Computed values

Formula  Space group  Method  Remark  net magnetization [μB per atom]
Ca2TlIn3  P3m1  r2SCAN meta-GGA  -  0.00
Ta5NiH4  P-4m2  r2SCAN meta-GGA  the magnetic order is undecided  0.07
lithium tetrafluoroaluminate (LiAlF4)  P4/mmm  r2SCAN meta-GGA  -  0.00
Ba3GaN3  P63/m  r2SCAN meta-GGA  -  0.00
sodium nitrate (NaNO3)  Ama2  r2SCAN meta-GGA  -  0.00
SrAu4Tl  F-43m  r2SCAN meta-GGA  -  0.00
Ca3HgC2  P4/mmm  r2SCAN meta-GGA  -  0.00
MgNiPb  Pnma  r2SCAN meta-GGA  -  0.00
GaZrS3  P-3m1  r2SCAN+rVV10  -  0.00
Li2TiN2  P-3m1  r2SCAN meta-GGA  -  0.00
BaCd2As2  P-3m1  r2SCAN+rVV10  -  0.00
Cs2TiO3  Cmcm  r2SCAN meta-GGA  -  0.00
CoAsO4  I41md  GGA-PBEsol  -  0.00
LiBaBi  P4/nmm  r2SCAN+rVV10  -  0.00
BaPdO2  P4/mmm  r2SCAN meta-GGA  -  0.00
LiB3  I4/mcm  r2SCAN meta-GGA  -  0.00